tetragonal Au2Zn2In [#139], neutral zinc-on-indium antisite (Zn_In), 25-atom cell, from the pure elements
functional: r²SCAN
E_f: 0.4 eV

orthorhombic MgHg3Se2Te2 [#35], neutral mercury-on-magnesium antisite (Hg_Mg), 32-atom cell, from the pure elements
functional: PET-OMat-S (machine-learned potential)
E_f: 1.7 eV

WCr2BiO8 [Cmmm], neutral W-on-Cr antisite, 24-atom cell, from the pure elements
functional: r²SCAN
remark: doubtful: it includes the strain energy of another functional's geometry
E_f: -0.2 eV

La2PtZn3Ga4 [P-4m2], neutral Zn vacancy (5-fold site), 40-atom cell, from the pure elements
functional: HSE
remark: doubtful: it includes the strain energy of another functional's geometry
E_f: 1.2 eV